DFT results

formula	space group	case	theory	result
orthorhombic InGa2Al2Sb5	Imm2	-	PBE+D3(BJ)	enthalpy of formation -0.08 eV atom⁻¹
cubic SrF2	-	biaxially strained by +2.4% in the (110) plane	AM05	calculated E_gap 6.76 eV
monoclinic SnSi2Ge3	Cc	biaxially strained by -1.5% in the (001) plane	PET-MAD-S 1.6 (machine-learned potential)	E(ε) − E(0) 5.000 meV/atom; ⟨σ∥⟩ (tension positive) -2.361 GPa
rhombohedral NaBiS2	R-3m	biaxially strained by +1.6% in the (0001) plane	r2SCAN+D3(BJ)	conduction-band effective mass 0.27 mₑ
tetragonal TaGe2	I4/mmm	+3% strain applied along the [100] axis	r²SCAN	lowest Γ-point phonon frequency excluding acoustic modes (imaginary reported as negative) 156.0 cm^-1
Bi2O2Se	I4/mmm	+4.5% uniaxial strain along [001]	MS2	E(ε) − E(0) 11.46 meV/atom; uniaxial tensile stress (negative in compression) 4.549 GPa
rhombohedral Ge3Si3N8	R3	-2.4% strain applied along the [0001] axis	PBEsol	atomic volume 10.3 Å^3/atom
trigonal LaSc2N3	P-3m1	-	PBEsol	C44 115.6 GPa